DFT results

Ga2NP (space group P3m1) by r²SCAN+D3(BJ) -> atomic volume 14.8 Å3/atom